DFT results

rhombohedral Sc<sub>2</sub>Se<sub>2</sub>Te in #160, neutral Se vacancy (3-fold site), 35-atom simulation cell, -1% equibiaxial strain parallel to (0001)
functional: PBEsol0
largest atomic spin magnetic moment: 0.000 Bohr magnetons

monoclinic ordered Al<sub>0.75</sub>Ga<sub>0.25</sub>As in #8
functional: DFT-LDA
Ga–neighbour distance averaged over the 4 closest atoms: 2.444 angstrom
Al–neighbour distance averaged over the 4 closest atoms: 2.439 angstrom

monoclinic ordered CdS<sub>0.2</sub>Te<sub>0.8</sub> in #8, substitutional As on the Te site (site 2 of 4), 1 of 12 replaced
functional: GGA-PBEsol
remark: doubtful
total spin moment m<sub>s</sub> of the cell: 0.062 Bohr magnetons
largest atomic spin magnetic moment: 0.006 Bohr magnetons

tetragonal CrN (chromium nitride) in #139
functional: AM05
remark: doubtful
mean density of states in a window of roughly ±0.4 eV centred on E<sub>F</sub>: 0.708 states/eV per atom

In<sub>2</sub>AlN<sub>3</sub>, (100)-oriented slab, approximately 10 Å thick, indexed in the ordered unit cell, with Ga on the outermost In sites
functional: GGA-PBEsol
ionization potential: 5.6 eV

trigonal LiAg<sub>2</sub> in #164
functional: RPBE
volume per atom: 18 Å³ per atom

Ga2PAs, (100) film, about 8 Å thick ({11-20} on the underlying hexagonal axes), with Sb for the outermost As
functional: GGA-PBE
calculated band-gap energy: 1.4 eV

monoclinic Li<sub>5</sub>PCl<sub>2</sub> in #10
functional: GGA-PBE
crystal density: 1.537 g/cc
⟨d<sub>NN</sub>⟩: 2.448 angstrom
length of lattice vector a: 7.136 angstrom
lattice constant b: 4.128 angstrom
unit cell dimension c: 10.02 angstrom
lattice angle β of the conventional cell: 91.29 deg